{"compound": "inverse spinel NiGa₂O₄", "space_group": "Imma", "method": "r²SCAN+U", "G [GPa]": 94, "elastic modulus [GPa]": 245}
{"compound": "Ga₁₃Sb₈P₅", "space_group": "I4̄", "method": "r2SCAN meta-GGA", "G [GPa]": 42, "elastic modulus [GPa]": 103}
{"compound": "LuScTe2", "space_group": "P-3m1", "method": "r²SCAN+rVV10", "G [GPa]": 36, "elastic modulus [GPa]": 91}
{"compound": "MgIn₃N₄ (magnesium indium nitride)", "space_group": "P4̄3m", "method": "r2SCAN meta-GGA", "G [GPa]": 39, "elastic modulus [GPa]": 106}
{"compound": "YbSe2", "space_group": "Pa-3", "method": "r2SCAN meta-GGA", "G [GPa]": 17, "elastic modulus [GPa]": 45}
{"compound": "BiNi₂ScO₆ (bismuth nickel scandium oxide)", "space_group": "R3", "method": "r²SCAN+U", "G [GPa]": 79, "elastic modulus [GPa]": 205}
{"compound": "SrLa4Ti4O15", "space_group": "P-3c1", "method": "r2SCAN meta-GGA", "G [GPa]": 84, "elastic modulus [GPa]": 216}
{"compound": "TiV₂C₃ (titanium vanadium carbide)", "space_group": "P3̄m1", "method": "r2SCAN meta-GGA", "G [GPa]": 218, "elastic modulus [GPa]": 527}
{"compound": "Mg₅V₆O₁₀F₂", "space_group": "P4/mmm", "method": "r²SCAN+U", "G [GPa]": 98, "elastic modulus [GPa]": 243}
{"compound": "ZnAlPSe", "space_group": "R3m", "method": "r²SCAN+rVV10", "G [GPa]": 41, "elastic modulus [GPa]": 104}
{"compound": "L21 Co₂MnAl", "method": "r2SCAN meta-GGA", "G [GPa]": 118, "elastic modulus [GPa]": 296}
{"compound": "Li5Sc4TaIr4HgSn5", "space_group": "I-4", "method": "r2SCAN meta-GGA", "G [GPa]": 65, "elastic modulus [GPa]": 165}
{"compound": "PbThMo₁₀Re₂Se₆S₁₀", "space_group": "P1̄", "method": "r2SCAN meta-GGA", "G [GPa]": 48, "elastic modulus [GPa]": 121}
{"compound": "Lu₃Fe₂Si₃ (lutetium iron silicide)", "space_group": "Cmcm", "method": "r2SCAN meta-GGA", "G [GPa]": 83, "elastic modulus [GPa]": 196}
{"compound": "Sc₂TlC (scandium thallium carbide)", "space_group": "R3̄m", "method": "r2SCAN meta-GGA", "G [GPa]": 52, "elastic modulus [GPa]": 131}
{"compound": "AgAuSiSe₃", "space_group": "Cc", "method": "r²SCAN+rVV10", "G [GPa]": 16, "elastic modulus [GPa]": 42}
{"compound": "Ta2CN", "space_group": "P4/mmm", "method": "r2SCAN meta-GGA", "G [GPa]": 189, "elastic modulus [GPa]": 481}
{"compound": "CsGe₂I₆", "space_group": "Fm3̄m", "method": "r2SCAN meta-GGA", "G [GPa]": 12, "elastic modulus [GPa]": 30}
{"compound": "Re₈CuAl₅ intermetallic", "space_group": "P4/mmm", "method": "r2SCAN meta-GGA", "G [GPa]": 143, "elastic modulus [GPa]": 361}
{"compound": "FeRuSi2", "space_group": "Fm-3m", "method": "r2SCAN meta-GGA", "G [GPa]": 97, "elastic modulus [GPa]": 259}
{"compound": "half-Heusler MgPtSb", "method": "r2SCAN meta-GGA", "G [GPa]": 38, "elastic modulus [GPa]": 102}
{"compound": "BiNiO₃ (bismuth nickel oxide)", "space_group": "P2₁2₁2₁", "method": "r²SCAN+U", "G [GPa]": 61.8, "elastic modulus [GPa]": 160}
{"compound": "Li₃PS₄", "space_group": "Pna2₁", "method": "r2SCAN meta-GGA", "G [GPa]": 13, "elastic modulus [GPa]": 33, "observed": "Li3PS4 (amorphous): Young's modulus 23 GPa (75Li2S-25P2S5 glass, approximate, ultrasonic velocities)"}
{"compound": "Se₁₁S", "space_group": "P2", "method": "r²SCAN+rVV10", "G [GPa]": 11, "elastic modulus [GPa]": 28}